Computed values

β-gallium sesquioxide (C2/m, monoclinic), substitutional aluminum on the gallium site complexed with substitutional zinc on the gallium site (AlGa–ZnGa), charge +1, spin 1, on the Ga site with 4 O at a mean 1.84 Å and the Ga site with 6 O at a mean 2.00 Å, about C1 symmetry, nucleus: O with 2 Ga at 1.91 to 2.02 Å and 1 Zn at 2.00 Å, 3.13 Å from the atom with the most spin by HSE06 → isotropic ¹⁷O hyperfine constant A_iso -35.9 MHz, ¹⁷O anisotropic hfi parameter (A∥ − a)/2 -54.5 MHz, CQ(¹⁷O) -9.26 MHz, nuclear quadrupole coupling asymmetry η 0.34, N↑ − N↓ in the atom's Voronoi cell 0.695 electrons, s-orbital spin population in the atom's PAW sphere 0.014 electrons
non-crystalline La2Si2O7, reaction La-O + CH3OH → La-OCH3 + H-O of one molecule with one La-O bond, at one 2.74 Å bond picked as typical, with the attacked La bonded to 7 O, and the leaving O to 4 La at angles of 94°, 105° and 133° to the bond by rev-vdW-DF2 on r2SCAN+rVV10 geometries (remark: the same calculation in r2SCAN+rVV10 missed its lab check on reaction energies; a learned potential made the glass; other bonds change too; the search is unsure in glasses with a metal) → reaction energy relative to the gas-phase molecule and the pristine glass (negative = exothermic) 0.89 eV
4H-SiC (P63mc), Ge on Si's site next to O on C's site, 4H polytype, charge +1, spin 1/2, on the hexagonal site of C and the quasi-cubic site of Si, about Cs symmetry, nucleus: C with 4 Si at 1.87 to 1.89 Å, 4.64 Å from the atom with the most spin by r2SCAN on HSE06 geometries → N↑ − N↓ in the atom's Voronoi cell 0.018 electrons
intermediate in the aqueous cleavage of the Si-Si bond of SiH(SiH3)2-SiH3 (a cluster model of silicon) by F⁻, no further explicit waters, etchant at 1 mol/L, associative path; at this point: adduct by B3LYP-D4/C-PCM → Si–Si_LG distance (LG: leaving group) 2.341 Å, d(Si–F) of the new bond 1.794 Å, bond angle between the newly attached and departing groups 95 °
columbium carbide (NbC) (Fm-3m, cubic), vacancy-mediated indium diffusion, on C's site, paired with a vacancy of C by optB86b-vdW on r2SCAN geometries (remark: not checked against measurements; activation energies built on it missed their lab check) → activation energy for migration in three dimensions 2.81 eV, peak energy of the highest impurity–vacancy exchange step, measured from the most strongly bound impurity–vacancy pair 2.48 eV
hafnium(IV) oxide (HfO2) (Pca21, orthorhombic), substitutional magnesium on the hafnium site (MgHf), net spin 1 μB at charge -1 and 0 μB at charge -2 by DD-r2SCAN (remark: one charge is never the lowest (negative U); the carrier changes its orbital on the way; such barriers missed their lab check, and real ones can be far lower) → Marcus barrier for hole capture in charge state -2 0.01 eV
amorphous In-Ga oxide (In:Ga = 1:2), O atom (neighbours Ga at 1.81 Å (which has 4 O), In at 2.08 Å (5 O), In at 2.26 Å (5 O); 2.54 Å from the defect) at an O vacancy (charge 0; the missing O was bonded to 2 In and 1 Ga; nearest metals Ga at 1.5 Å, In at 1.8 Å, In at 2.3 Å, Ga at 3.4 Å and Ga at 3.4 Å), 1 eV broadening, energy scale calibrated to ZnO's measured peak by r2SCAN with a full core hole (remark: such values missed their lab check; a learned potential made the glass) → oxygen K-edge XAS onset (0.25 Mb cross-section threshold) 530.94 eV, center of gravity of the O K-edge absorption from 528 to 548 eV 538.18 eV, photon energy of the 1st of 3 absorption maxima at the oxygen K edge 534.1 eV, O K-edge absorption peak energy (2nd of 3 peaks) 536.6 eV, oxygen K-edge NEXAFS peak position (3rd peak out of 3) 540.7 eV
a-InGaZnO (In:Ga:Zn = 5:1:6), Ga atom (with a share of the trapped electrons; neighbours O at 1.87, 1.93 and 2.10 Å; H at 1.82 Å; nearest metal In at 2.77 Å; 1.59 Å from the defect) at an O vacancy holding one H (charge -1; as H on metal; the missing O was bonded to 2 In and 1 Ga; nearest metals Ga at 1.6 Å, In at 1.7 Å, In at 2.4 Å, Zn at 3.3 Å and Zn at 3.7 Å) by r2SCAN (remark: not checked against measurements; a learned potential made the glass; it may ionize in a larger cell; metals trap two of the electrons, and in HSE06 such forms are almost never as stable as charge +1; without the cell's charged background, about 0.2 eV higher per unit of positive charge; with the core hole its sign may differ) → initial-state Ga 1s core-level binding energy shift relative to the Ga average in the defect-free film 0.29 eV, initial-state contribution to the Ga 1s binding energy shift, referenced to the same atom with no defect present 0.23 eV
regular Si-O bond near the interface of HfSiO4 on Si(001), 0.1 Å into the Si from interface 1, the upper (001) face of Si against HfSiO4, total charge 0, reaction: Si-O + HF → Si-F + H-O by r2SCAN (remark: one path at one site in one model; not checked against measurements) → ΔE‡ (forward) 1.62 eV
bare monoclinic ZrO2(-111), C atom (in C2H5; bonded to 2 H and C, and to Zr of the surface; C-C 1.53 Å, C-surface Zr 2.39 Å) of the adsorbed product of the step ZnEt* → Zn* + Et* (earlier: ZnEt2 dissociates at its bond to Et), coverage 0.75 per nm² by PBEsol ΔSCF on r2SCAN+rVV10 geometries (remark: not checked against measurements; the product may have lower forms) → C 1s CLS referenced to C bonded to 3 H and C in the free ZnEt2 molecule -2.15 eV
wurtzite AlN (P63mc), Be on Al's site next to Y on Al's site, charge 0, spin 1/2, about C1 symmetry, nucleus: Al with 4 N at 1.85 to 1.92 Å, 1.92 Å from the atom with the most spin by r2SCAN on HSE06 geometries (remark: the isotropic part lacks core polarization) → ²⁷Al isotropic hyperfine coupling constant -22.8 MHz, axial part b of the aluminum-27 hyperfine interaction (A∥ = A_iso + 2b) 0.41 MHz
reaction 4 TiCpCl3(g) + SiHCl3(g) + H2(g) → TiSi(s) + 3 TiCl4(g) + 10 C2H2(g) + 3 HCl(g) by CCSD(T) with measured sublimation enthalpies and rev-vdW-DF2's formation energy of the solid → ΔH_298K for the reaction 24.50 eV
the gas-phase ligand exchange SiHCl2CH3 + Al(CH3)3 → SiCl2(CH3)2 + AlH(CH3)2 by transition-state theory with Eckart tunneling on PBE0-D3(BJ)//ωB97X-D3(BJ) (remark: not checked against measurements) → log10 of the high-pressure-limit rate constant (cm³ molecule⁻¹ s⁻¹) at 100 °C -26.0, log10 of the high-pressure-limit rate constant (cm³ molecule⁻¹ s⁻¹) at 200 °C -23.8, log10 of the high-pressure-limit rate constant (cm³ molecule⁻¹ s⁻¹) at 300 °C -22.4, log10 of the high-pressure-limit rate constant (cm³ molecule⁻¹ s⁻¹) at 400 °C -21.4
periclase (magnesium monoxide), substitutional gallium on the magnesium site complexed with a missing magnesium atom (GaMg–VMg), charge +1, spin 1, about C2v symmetry, nucleus: Ga with 6 O at 1.97 to 2.10 Å, part of the defect, 3.57 Å from the atom with the most spin by HSE06 → ⁶⁹Ga quadrupole coupling constant -6.98 MHz, nuclear quadrupole coupling asymmetry η 0.20, N↑ − N↓ in the atom's Voronoi cell -0.001 electrons, p-projected spin magnetization within the atom's PAW sphere -0.001 electrons
corundum (aluminum(III) oxide), substitutional hafnium on the aluminum site complexed with substitutional nitrogen on the oxygen site (HfAl–NO), charge -1, spin 1/2, about C1 symmetry, nucleus: Al with 6 O at 1.81 to 1.99 Å, 3.58 Å from the atom with the most spin by PBEsol on HSE06 geometries (remark: the isotropic part lacks core polarization) → ²⁷Al isotropic hyperfine coupling constant 41.7 MHz, axial part b of the aluminum-27 hyperfine interaction (A∥ = A_iso + 2b) 0.68 MHz
zinc-blende GaAs (F-43m), As on Ga's site next to Be on Ga's site, charge 0, Cs symmetry by RPBE at r2SCAN's lattice → mean Be–As distance over 4 neighbors of the defect Be atom in a 64-site cell with one k-point 2.254 Å
amorphous oxide of In and Zn in the atomic ratio 5:1, O atom (of a hydroxyl; neighbours Zn at 2.01 Å (which has 4 O), In at 2.08 Å (5 O), Zn at 2.30 Å (5 O); H at 1.000 Å; 1.0 Å from the defect) at interstitial H (charge -1; as a hydroxyl; nearest metals Zn at 2.5 Å, Zn at 2.6 Å, In at 2.7 Å, In at 2.7 Å and In at 2.8 Å) by r2SCAN (remark: such values missed their lab check; a learned potential made the glass; it may ionize in a larger cell; metals trap two of the electrons, and in HSE06 such forms are almost never as stable as charge +1) → ¹⁷O QCC (C_Q) -4.34 MHz, asymmetry parameter of the nuclear quadrupole interaction 0.74
amorphous oxide of Ga and Zn in the atomic ratio 1:2, Zn atom (bonded to 4 O and 1 H; to 4 O without the defect; 1.97 Å from the defect) at interstitial H (charge -1; as H on metal; nearest metals Zn at 1.6 Å, Zn at 1.7 Å, Zn at 2.0 Å, Zn at 2.7 Å and Zn at 3.4 Å) by r2SCAN (remark: not checked against measurements; a learned potential made the glass; usually not the lowest form at this charge; without the cell's charged background, about 0.2 eV higher per unit of positive charge; with the core hole its sign may differ) → initial-state Zn 1s core-level binding energy shift relative to the Zn average in the defect-free film -0.50 eV, initial-state contribution to the Zn 1s binding energy shift, referenced to the same atom with no defect present -0.14 eV
clean Rh(111), Al atom (in CH3Al; bonded to C, and to 3 Rh of the surface) of the adsorbed product of the step AlMe2* → AlMe* + Me* (earlier: AlMe3 monomer dissociates at its bond to Me), coverage 1.01 per nm² by r2SCAN ΔSCF on r2SCAN+rVV10 geometries (remark: its lab check passed, but had no case like this; its calibration, in a metal, may not carry over; the product may have lower forms) → Al 2p3/2 core-level binding energy (CLBE, Fermi-level reference, aligned to one measured peak) 72.14 eV
W (Pm-3n), dissolved Rh by r2SCAN (remark: this method missed its lab check on differences between solutes) → activation energy for vacancy-mediated diffusion at equilibrium, referenced to the most stable site 6.85 eV
zero-bias (short-circuit) capacitor with Rh(110) contacts on both faces of a P42/nmc Hf0.5Zr0.5O2(100) layer, 8 cation planes thick, ordered alloy, clamped to the polar phase's lattice, pseudocubic indices, fourfold axis in the plane along the polar phase's long axis, fcc Rh strained to fit the film, abrupt single-domain model, planes counted from an interface, mean of both sides by r2SCAN+rVV10 (remark: not checked against measurements; the film didn't stay uniform, so its phase and any polarization are only the starting ones) → avg. cation Bader charge, cation plane no. 1 2.53 e, avg. cation Bader charge, cation plane no. 2 2.67 e, avg. cation Bader charge, cation plane no. 3 2.67 e, avg. cation Bader charge, cation plane no. 4 2.67 e
hafnium zirconate (HfZrO4) (Pc, monoclinic), substitutional aluminum on the zirconium site complexed with substitutional titanium on the hafnium site (AlZr–TiHf), polar orthorhombic phase, Hf and Zr in alternate (001) planes, charge 0, spin 1/2, about C1 symmetry, nucleus: Ti with 7 O at 1.89 to 2.60 Å, part of the defect, 3.21 Å from the atom with the most spin by r2SCAN on HSE06 geometries (remark: transition-metal guests' couplings missed their lab check; a lower, rearranged state exists; in a test radical the isotropic part was over 25% off the all-electron value) → isotropic hyperfine parameter a for ⁴⁷Ti 0.47 MHz, ⁴⁷Ti anisotropic hyperfine coupling b (A∥ = a + 2b) -0.16 MHz
amorphous In-Ga-Zn oxide (In:Ga:Zn = 4:1:1), H atom (neighbours In at 1.91 Å (which has 4 O), In at 2.05 Å (5 O); nearest O at 2.70 and 2.85 Å) at an O vacancy holding one H (charge 0; as H on metal; the missing O was bonded to 3 In; nearest metals In at 1.9 Å, In at 2.3 Å, In at 2.8 Å, In at 3.1 Å and Ga at 3.1 Å) by r2SCAN (remark: a learned potential made the glass; the structure isn't a minimum in HSE06; this form is never the stable one in HSE06) → s-orbital spin population in the atom's PAW sphere 0.005 electrons
non-crystalline GeSe, reaction Ge-Ge + HCl → Ge-Cl + H-Ge of one molecule with one Ge-Ge bond, at one 2.6 Å bond picked for a low transition state, with the attacked Ge bonded to 3 Se and 1 Ge, and the leaving Ge to 2 Se and 1 Ge at angles of 92° and 93° to the bond by PBE0-D3(BJ) on r2SCAN+rVV10 geometries (remark: a learned potential made the glass; the attacked bond doesn't fully break) → calculated Γ-point band gap of the product supercell 1.81 eV